First-principles data

Ca2LuS3 (space group P-3m1, #164) was studied in r²SCAN, from the optical spectrum, where its plasma energy of the free electrons equals 3.59 eV. The (01-1) surface plane of (BF3)(SOF2)(CF4)2 (space group P1, #1) was studied in r²SCAN+D4, where its surface energy equals 0.06 J/m2.